Simulation summary

formula	space group	system	functional	remark	result
Rb2AsGeH	#11	-	SG4	doubtful: the gap is so narrow that the bands may be inverted	mean electron mass 0.17 m_e
MgGa2GeN4	Pmm2	-	AK13	doubtful	hole mass (harmonic mean over directions) 1.445 m_e
Li2ZnBr2I2	#1	ε_[010] = +2%, uniaxial	SG4	-	volume 30.8 Å³/atom
FeCo2Ga3	#123	ε_biax = +3% in the (001) plane	DFT (PBEsol)	-	lattice constant a 2.929 Å; lattice constant c 8.281 Å; density 8.949 g/cm³; mean distance to the nearest neighbour 2.481 Å; shortest distance from Fe to its first shell of neighbours 2.480 Å; longest distance from Fe to its first shell of neighbours 2.480 Å
Nb2NiAl3	#194	+2.4% (10-10) biaxial strain, out-of-plane dimension fixed	MVS	-	density of states within about 0.4 eV of the Fermi level 0.507 states/eV per atom
ZrSiC2	#156	ε_biax = +0.75% in the (0001) plane	DFT (PBEsol)	-	computed smallest direct gap 0.398 eV
WCoNi2	#139	-	DFT (r2SCAN)	doubtful: the average over energy may be far from the value at the Fermi level itself, and can even change the other way	density of states within about 0.2 eV of the Fermi level 0.778 states/eV per atom
In4TeSe2S	#156	-	PBEsol+D3(BJ)	doubtful: the gap is so narrow that the bands may be inverted	hole mass (harmonic mean over directions) 0.172 m_e
C3Cl3N3	#15	2 GPa	DFT-LDA	-	mean electron mass 2.06 m_e
Nb7Ni	R-3m	-	DFT (r2SCAN)	-	density of states within about 0.4 eV of the Fermi level 0.944 states/eV per atom
MgZnCo4S8	#216	-	hybrid DFT (HSE06)	-	computed smallest direct gap 2.534 eV
Pb4S3	#166	-	hybrid DFT (HSE06)	-	energy of formation -0.33 eV/atom
Nb2Ni7	#12	-	DFT (r2SCAN)	-	density of states within about 0.2 eV of the Fermi level 0.722 states/eV per atom
AsSeBr	#156	-	rev-vdW-DF2	-	energy of formation -0.41 eV/atom
CrCo3	#59	-	MS-B86bl	doubtful: it includes the strain energy of another functional's geometry	energy of formation 0.08 eV/atom
TiNbCo4	#51	-	DFT (r2SCAN)	doubtful	density 8.211 g/cm³; mean distance to the nearest neighbour 2.501 Å